Computed values

Formula & Symmetry & Functional & Remark & Computed energy gap [eV] \\
\hline
Ca₃TeO₆ & R3 & hybrid DFT (HSE06) & - & 5.26 \\
NaHoSnGeTe₄ & P2/m & hybrid DFT (HSE06) & 4f levels left out & 1.05 \\
BaPaW₂N₆ & Cmcm & r²SCAN+rVV10 & - & 0.00 \\
Rb₂AgVSe₄ & Fddd & DD-r²SCANH with spin-orbit coupling & - & 2.52 \\